Crystal  System  Theory  Remark  Result
oxygen vacancy near the Al2O3/Al0.25Ga0.75N(0001) interface  amorphous Al2O3 on Al0.25Ga0.75N(000-1) (N face), interface no. 2, 4.7 Å from the interface into the Al2O3, site with 3 Al nearest neighbours  TASK  one site in one model; the same calculation in HSE06 missed its lab check  (+1/0) charge transition level above the VBM of Al0.25Ga0.75N 2.70 eV
Ga dangling bond (backed by three N) with added H near the interface of SiO2 on the polar faces of Al0.25Ga0.75N  0.5 Å into Al0.25Ga0.75N from its metal-face (0001) plane, which forms interface 1 with SiO2  TASK  one site in one model; a metastable level in HSE06; a lower structure may be missing; the passivant doesn't stay bonded at the defect; the defect moves or rebonds away from this site; a nearby site is lower; a lower state of another sort isn't counted; the same calculation in HSE06 missed its lab check  (+2/+1) charge transition level above the VBM of Al0.25Ga0.75N 2.75 eV
N vacancy near the interface of Si3N4 on the polar faces of Al0.25Ga0.75N  1.2 Å into the amorphous Si3N4 from interface 1, the metal face, (0001), of Al0.25Ga0.75N against Si3N4, at a site bonded to 1 Ga + 2 Si  TASK  one site in one model; the same calculation in HSE06 missed its lab check  (+1/0) charge transition level above the VBM of Al0.25Ga0.75N 2.59 eV
V_N near the interface of coherently strained Al0.25Ga0.75N on GaN(0001)  1.6 Å deep in GaN from interface 1, the Ga-polar (0001) face of GaN in contact with Al0.25Ga0.75N, 4-fold Ga coordinated  DFT-HSE06  one site in one model; a metastable level; this method missed its lab check  (+2/+1) charge transition level above the VBM of Al0.25Ga0.75N 0.64 eV; EC − Et (+2/+1, Al0.25Ga0.75N) 3.08 eV